First-principles data

r²SCAN gives Sn5GeSi2C4 in P1 a ρ of 5.735 g/cc, an average nearest-neighbour interatomic distance of 1.949 Å, a lattice parameter a of 6.375 Å, a b-axis length of 6.477 Å, a lattice constant c of 6.599 Å and an average nearest-neighbor distance for germanium atoms of 2.122 Å.

r²SCAN predicts that CdMg3Se9Zn5 in P31m has a ρ of 4.608 g/cc, an average nearest-neighbour interatomic distance of 2.485 Å, a lattice parameter a of 7.111 Å, a lattice constant c of 10.06 Å, an average distance from Cd to its 4 nearest neighbors of 2.639 Å and an average distance from Zn to its 4 nearest neighbors of 2.474 Å.

r²SCAN predicts that Au3BaIn2Tl in Pm has a ρ of 11.03 g/cc, an average nearest-neighbour interatomic distance of 2.905 Å, a lattice parameter a of 7.964 Å, a b-axis length of 4.707 Å, a lattice constant c of 9.332 Å and an angle between the a and c axes of the conventional cell of 90.14 degrees.

HSE06 predicts that Be2Pb2PAs3 in C2 has a ρ of 6.372 g/cc, an average nearest-neighbour interatomic distance of 2.326 Å, a lattice parameter a of 12.63 Å, a b-axis length of 5.627 Å, a lattice constant c of 5.624 Å and an angle between the a and c axes of the conventional cell of 116.2 degrees.